Simulation summary

compound & space group & system & functional & remark & result \\
\hline
BaHOCl & Pnma & (010) surface, 9.5 Å film & HSE12 & - & theoretical band gap 6.06 eV \\
hexagonal NbSe$_2$ & P6$_3$/mmc & Pd substitutional on Nb (site 2 of 2), 1 out of 16 & OFR2 & doubtful: the cells may differ in a second way, such as a distortion that only some of them made, so their differences needn't come from the stated change & density of states within about 0.4 eV of the Fermi level 0.515 states/eV per atom \\
tetragonal AuCu$_{2}$GaTe$_{4}$ & I$\bar{4}$2m & Si$_{Ga}$, 1 out of 4 & HSE06 & - & substitution energy 0.47 eV \\
monoclinic ordered WS$_{1.4}$Se$_{0.6}$ & Cm & - & HSE06+D3(BJ) & - & mean electron effective mass 0.53 m_e \\
monoclinic Sr$_6$S$_5$Se & C2/m & - & PBEsol & - & formation energy -2.19 eV/atom \\
Mn3FePt2Ni6 & Pmm2 & neutral Mn-on-Pt antisite (next to 1 Fe, 3 Mn and 8 Ni), 24-atom cell & PBEsol & - & mean outward shift of the defect site's first shell of neighbours -0.020 Å; largest shift of a host atom 0.053 Å \\
tetragonal Cs$_2$TeCl$_4$I$_2$ & I4/mmm & neutral Te monovacancy, 36-atom supercell, referenced to the pure elements & HSE06 & - & formation energy 4.77 eV \\
triclinic In$_{12}$C$_2$PN$_3$ & P1 & - & HSE06 & doubtful: it includes the strain energy of another functional's geometry & formation energy 0.46 eV/atom \\
InCr4CoSe8 & I-4m2 & P substituting for Se (next to 3 Cr and 1 In), 1 in 16 & HSE06 & - & substitution energy 0.49 eV \\
orthorhombic Ti$_5$Sb & Cmmm & - & PET-MAD-S 1.6 (machine-learned potential) & - & bulk modulus 105 GPa \\
triclinic KGeTe$_3$ & P$\bar{1}$ & Rb substitutional on K, 1 out of 6 & PBEsol & - & substitution energy -0.06 eV \\
monoclinic Zn$_5$AuPdY & C2/m & - & PBEsol & - & density 8.864 g/cm³; mean distance to the nearest neighbour 2.609 Å; lattice constant a 10.60 Å; lattice constant b 7.690 Å; lattice constant c 7.000 Å; β of the conventional cell 109.2 ° \\